DFT results

When F_i in a-In-Ga-Zn-O (In:Ga:Zn = 1:2:1) (at a site where it rests at charge -1 as a fluoride ion, with F bonded to Zn at 2.04 Å, Ga at 2.05 Å, Fermi level at the conduction band minimum, against ½F2) is calculated with r2SCAN (remark: a learned potential made the glass; not checked against measurements; one site in one model), the formation energy (charge -1) is -3.34 eV.